Simulation summary

Calculations on Ru (space group Fm-3m) (under a constant hydrostatic pressure of 4 GPa, in tension along [111], other stresses relaxed, stress and strain counted from the hydrostatic state) with r2SCAN (remark: past the first instability in r2SCAN) yield a H(ε = 20%) − H(ε = 0) in tension of 630.2 meV atom⁻¹, a H(ε = 22.5%) − H(ε = 0) in tension of 738.8 meV atom⁻¹ and a H(ε = 25%) − H(ε = 0) in tension of 844.1 meV atom⁻¹.
With r2SCAN, we obtain for Al3Sc (space group Pm-3m) (L12 structure, under a constant hydrostatic pressure of 8 GPa, in tension along [100], other stresses relaxed, stress and strain counted from the hydrostatic state) a H(ε = 1%) − H(ε = 0) in tension of 1.1 meV atom⁻¹, a H(ε = 2.5%) − H(ε = 0) in tension of 6.9 meV atom⁻¹, a H(ε = 5%) − H(ε = 0) in tension of 26.6 meV atom⁻¹, a H(ε = 7.5%) − H(ε = 0) in tension of 57.2 meV atom⁻¹, a H(ε = 10%) − H(ε = 0) in tension of 96.6 meV atom⁻¹ and a H(ε = 12.5%) − H(ε = 0) in tension of 142.2 meV atom⁻¹.
With r2SCAN, we obtain for OZn (space group P63mc) (wurtzite structure, under a constant hydrostatic tension of 2 GPa, in tension along [0001], other stresses relaxed, stress and strain counted from the hydrostatic state) a H(ε = 15%) − H(ε = 0) in tension of 139.1 meV atom⁻¹, a H(ε = 15.6%) − H(ε = 0) in tension of 149.7 meV atom⁻¹, a H(ε = 16.2%) − H(ε = 0) in tension of 160.8 meV atom⁻¹ and a H(ε = 17.5%) − H(ε = 0) in tension of 179.1 meV atom⁻¹.
Calculations on Al2Pt (space group Fm-3m) (fluorite-type structure, under a constant hydrostatic pressure of 4 GPa, in tension along [100], other stresses relaxed, stress and strain counted from the hydrostatic state) with r2SCAN yield a H(ε = 1%) − H(ε = 0) in tension of 0.5 meV atom⁻¹, a H(ε = 2.5%) − H(ε = 0) in tension of 3.2 meV atom⁻¹, a H(ε = 5%) − H(ε = 0) in tension of 12.0 meV atom⁻¹ and a H(ε = 7.5%) − H(ε = 0) in tension of 25.8 meV atom⁻¹.